Formula, Space group, System, Method, Remark, Result
orthorhombic MgLa2, Cmcm, "(100) slab, slab thickness = 5.7 Å", v2-sregTM, -, work function φ 3.02 eV
tetragonal RhPt5Pd4, P4/mmm, -, HSE06, -, calculated bandgap energy 0.00 eV
Hf3TiO8, P-43m, "P substituting for O (3-fold site), 1 in 16", WC, doubtful, calculated largest energy gap near the Fermi level 0.573 eV
tetragonal CaCu2O4, I4_1/a, "strontium replacing calcium, 1 of 4 replaced", PBEsol+D3(BJ), -, calculated largest energy gap near the Fermi level 0.730 eV; calculated energy gap between occupied and unoccupied states 0.730 eV
monoclinic Sn2Ge3SeTe4, Cm, "neutral tellurium vacancy (site 1 of 4), 30 atoms per supercell, pure elements as reference", HSE06, doubtful: it includes the strain energy of another functional's geometry, formation energy E_f 2.74 eV
orthorhombic TiS3, Cmcm, "two-dimensional structure, 1-layer-thick film", rVV10, -, hole effective mass (harmonic mean over directions) 0.483 mₑ
Mg2InN, R-3m, "neutral Mg vacancy, 28-atom cell", optB88-vdW, doubtful, electronic DOS in a window of about ±0.4 eV centered on the Fermi energy 0.247 states/eV per atom
monoclinic CoPS, P2_1/c, -, PBEsol, -, Θ_D (elastic) 689.5 K